Simulation summary

4H-SiC (P63mc), V_Si-V_C associate, 4H polytype, charge -1, spin 1/2, on the quasi-cubic site of C and the quasi-cubic site of Si, about Cs symmetry, nucleus: C with 3 Si at 1.82 to 1.84 Å, with the most spin / DD-PBE0 on HSE06 geometries / isotropic ¹³C hyperfine coupling constant: 103 MHz / ¹³C anisotropic hyperfine parameter b (A∥ = a + 2b): 51.0 MHz / N↑ − N↓ in the atom's Voronoi cell: 0.582 electrons